- tetragonal PtVNi (No. 129), 1 + 1 superlattice: LAK density of states within about 0.4 eV of the Fermi level 0.646 states/eV per atom, spin polarisation near the Fermi level 58.81 %, largest spin moment on one atom 0.833 μB